Bi3As5 (R3m), at 1 GPa by PBEsol (remark: doubtful) → electronic DOS in a window of about ±0.2 eV centered on the Fermi energy 0.087 states/eV per atom
hexagonal Sn (P63/mmc, hexagonal) by PBE (remark: doubtful) → electronic DOS in a window of about ±0.2 eV centered on the Fermi energy 0.048 states/eV per atom